CuIO6Sr (P312), under uniaxial strain of +1.5% in the [1-100] direction, other dimensions fixed by PBEsol (remark: without LO-TO splitting) => highest zone-center phonon frequency 673 cm-1
Li2YO6I (R-3) by PBEsol => mean electron effective mass 1.02 m_e
Na2AgAsSe4 (I-4) by DSH => calculated smallest direct gap 2.140 eV
NbNiPt (C2/c), (001)-plane biaxial strain: +4.5%, cell clamped out of plane by LDA => density of states within about 0.2 eV of the Fermi level 0.774 states/eV per atom
AgY2 (P4/mmm) by PBEsol => resistivity times mean free path, ρλ (in the basal plane) 11.49 10⁻¹⁶ Ω m², resistivity times mean free path, ρλ (along c) 40.38 10⁻¹⁶ Ω m², Poisson's ratio (Hill average) 0.282, longitudinal speed of sound in a polycrystal 3.974 km/s, transverse speed of sound in a polycrystal 2.189 km/s, elastic Debye temperature 245.9 K
CdHgZn2S4 (Amm2) by PET-OMat-S (machine-learned potential) => lowest optical phonon at the zone centre (negative if imaginary) 31.19 cm⁻¹, mean lattice thermal conductivity at 300 K 3.682 W/(m K), mean lattice thermal conductivity at 300 K with a single isotope of each element 3.795 W/(m K)
MoNb2N3 (Cm) by HISS => calculated band gap 0.00 eV
Cu4RhZn (F-43m) by PBEsol => volume 12.3 Å³/atom
cubic Laves phase Cr2Nb, (001)-plane biaxial strain: +0.5% by r2SCAN => calculated band gap 0.00 eV
ordered Mg0.75Cd0.25Te (P-43m) by BLYP => lowest optical phonon at the zone centre (negative if imaginary) 49.79 cm⁻¹
Al2CuISe3 (Cm) by r²SCAN+D3(BJ) (remark: doubtful: it includes the strain energy of another functional's geometry) => formation energy -0.83 eV/atom
GaLa2Rh (P4/mmm) by TM => volume 24.0 Å³/atom
Mg2ZrO4 (Imma) by vdW-DF => calculated smallest direct gap 3.767 eV
PtS2SeSn (C2/m), (010)-plane biaxial strain: -1.5% by rVV10 => energy relative to the unstrained cell 1.827 meV/atom, mean in-plane stress, positive in tension -0.805 GPa
CdSc3Zn2 (P4/mmm) by SevenNet-0 (machine-learned potential) => lowest optical phonon at the zone centre (negative if imaginary) 61.24 cm⁻¹
NbSiP (P4/nmm), +4.5% shear strain between [001] and [110] by PBEsol => lowest optical phonon at the zone centre (negative if imaginary) 132.4 cm⁻¹